{"formula": "Al4Ta3NbO16", "sg": "C2", "xc": "PBEsol", "mean atomic volume [Å³ per atom]": 10.1}
{"formula": "ordered Sr₁.₅Ca₁.₅Sn₅", "sg": "C2", "xc": "HSE12s", "mean atomic volume [Å³ per atom]": 30.4}